Calculated properties

hybrid DFT (HSE06) predicts that In4AlP4Bi (space group Imm2) (remark: doubtful: it includes the strain energy of another functional's geometry) has a formation energy per atom of -0.29 eV/atom.

vdW-DF3-opt2 gives HgAg2SiSe3Te (space group Cm) (remark: doubtful: it includes the strain energy of another functional's geometry) a formation energy per atom of -0.15 eV/atom.